First-principles data

We ran r2SCAN on a (011)-oriented monoclinic Re₃S₄Br surface (P2₁/c, #14) (Br termination above S) and found that its γ_surf is 0.23 J/m². We ran r2SCAN on a neutral ruthenium-site vacancy (V_Ru) in hexagonal RuScSi (μ_Ru at the Ru-rich limit) and found that its E_f (unrelaxed) is 3.00 eV and its Δμ_tot is 0.0 Bohr magnetons.